- Si3N4 capped with SiO2, N atom (bonded to 2 Si at 1.61 Å with an angle of 122°; 3.3 Å from the defect's centre; 6.4 Å into the amorphous Si3N4 from the other interface) at interstitial Si (charge -2; 5.8 Å into the amorphous Si3N4 from the interface) in a stack: HSE06 ΔSCF (remark: atoms' shifts narrowly missed their lab check; one small model of the interface; includes a wider rearrangement of the stack; a bond of the stack has broken) core-level N 1s binding-energy shift (relative to the same atom without the defect) -3.34 eV
- alpha-aluminum(III) oxide, yttrium-carbon pair (Y_{Al}–C_{Al}), charge 0, spin 1/2, about C1 symmetry, nucleus: O with 4 Al at 1.84 to 1.97 Å, 2.54 Å from the atom with the most spin: HSE isotropic ¹⁷O hyperfine coupling a -6.31 MHz, axial ¹⁷O hyperfine coupling b (A∥ = a + 2b) -2.83 MHz, quadrupole coupling eQVzz/h of ¹⁷O 2.82 MHz, field-gradient asymmetry η 0.47, net spin on the atom (in its Voronoi cell) 0.018 electrons, net s spin on the atom (in its PAW sphere) 0.001 electrons
- W–Br bond cleavage in WBr* on Si-terminated tetragonal WSi2(112) precovered to 14.5 Si per nm², 1.24 nm² cell: rev-vdW-DF2 (remark: this method missed its lab check on clean surfaces' barriers; the barrier may be too high, as the path starts above the reactants' lowest state; the search may have missed a lower arrangement of the layer) energy of the transition state less that on the clean surface, both relative to the gas -0.17 eV
- clean β-Ga2O3(010) slab, C atom (bonded to O and 2 C, and to O of the surface) of intact adsorbed acetylacetone (enol), coverage 0.73 per nm²: r2SCAN+rVV10 (remark: the surface is metastable, as it has a lower form; at best metastable, as a reacted form is lower; a bond of the surface opens) bond length C-O 1.39 Å, shortest bond length C-C 1.52 Å, longest bond length C-C 1.56 Å, bond length C-O (to the surface) 1.42 Å, height above the adsorbate-free surface's top heavy atom 1.6 Å
- wurtzite GaN in P63mc, Sc on Ga's site next to interstitial N, charge 0, spin 1/2, about C1 symmetry, nucleus: Ga with 4 N at 1.93 to 1.96 Å, 4.48 Å from the atom with the most spin: DD-PBE0 on HSE06 geometries quadrupole coupling eQVzz/h of ⁶⁹Ga 5.30 MHz, net spin on the atom (in its Voronoi cell) 0.003 electrons
- amorphous In-Zn mixed oxide with a molar In-to-Zn ratio of 5:1, In atom (bonded to 5 O; 3.23 Å from the defect) at an O vacancy holding one H (charge +1; as H on metal; the missing O was bonded to 4 In; nearest metals In at 2.0 Å, In at 2.3 Å, In at 2.5 Å, In at 2.9 Å and Zn at 3.4 Å): r²SCAN (remark: such values missed their lab check, which had only other elements; a learned potential made the glass) quadrupole coupling C_Q of ¹¹⁵In 177 MHz, field-gradient asymmetry η 0.38
- β-Si3N4(0001) with 6.0 F and 6.0 NH per nm², one impact of a neutral 25 eV Ar atom, incident along the normal, aimed at a point 0.1 Å from the highest Si atom, on a line that passes 0.93 Å from F 1.1 Å above the top and 0.10 Å from Si 0.1 Å below the top, slab at 0 K, depths below the host's highest atom, negative above it: r2SCAN molecular dynamics (remark: one trajectory, not a mean) kinetic energy of the slab (at 1.2 fs) 0.00 eV, kinetic energy of the slab (at 7.1 fs) 0.00 eV, kinetic energy of the slab (at 13.1 fs) 0.06 eV, kinetic energy of the slab (at 19.5 fs) 2.41 eV, kinetic energy of the slab (at 21 fs) 3.99 eV, kinetic energy of the slab (at 28.2 fs) 9.83 eV
- α-quartz SiO2 in P3221, Cd on Si's site, charge +2, spin 2, about C2 symmetry: HSE (remark: a lower, rearranged state exists; the ground state is unsure) net spin on all the Cd atoms 0.01 electrons, net spin on all the O atoms 4.04 electrons, net spin on all the Si atoms -0.06 electrons
- amorphous In-Ga-Zn oxide (In:Ga:Zn = 2:1:3), O atom (of a hydroxyl; neighbours Ga at 2.00 Å (which has 5 O), Zn at 2.04 Å (4 O), In at 2.35 Å (6 O); H at 0.974 Å; 0.97 Å from the defect) at interstitial H (charge +1; as a hydroxyl; nearest metals Ga at 2.4 Å, In at 2.5 Å, Zn at 2.6 Å, Zn at 2.7 Å and In at 3.2 Å): HSE06 ΔSCF on r2SCAN geometries (remark: a learned potential made the glass; includes a lasting rearrangement of the glass; without the cell's charged background, about 0.2 eV higher per unit of positive charge) core-level O 1s binding-energy shift (relative to its element's mean in the defect-free film) 1.55 eV
- short-circuited Nb/o-Hf0.5Zr0.5O2/Nb heterostructure (polar Pca2_1 phase, all layers (001)-oriented), 8 cation planes thick, ordered alloy, bcc Nb strained to fit the film, abrupt single-domain model, polarization counted from cubic fluorite: PBEsol on r2SCAN+rVV10 geometries (remark: the same calculation in r2SCAN+rVV10 missed its lab check; includes any change in the interface's bonding) change in the electron barrier on polarization switching (pointing away from the electrode minus toward it) 0.26 eV
- Si dangling bond (backed by three O) with added O near the interface of SiO2 on Si(110), 4.3 Å into the amorphous SiO2 from interface 2: HSE (remark: one site in one model; the site was built around H, so may be tight; a lower structure may be missing; not checked against measurements) passivation reaction energy (negative if exothermic) exchanging atoms with O2 molecules (Fermi level at mid-gap of Si) -2.52 eV, passivation reaction energy (negative if exothermic) from H2O, releasing H2 (Fermi level at mid-gap of Si) 0.09 eV
- single In adatom at a square-microfacet (A-type) step on the Os(0001) surface: transition-state theory on RPBE with r2SCAN+rVV10's prefactor (remark: the same calculation in r2SCAN+rVV10 missed its lab check on barriers; only a scale, as the barrier is under 3 kT) rate per path of hopping on the terrace (25 °C) 3e+11 s⁻¹, rate per path of hopping on the terrace (100 °C) 3.9e+11 s⁻¹, rate per path of hopping on the terrace (250 °C) 5.2e+11 s⁻¹, rate per path of hopping on the terrace (400 °C) 6.2e+11 s⁻¹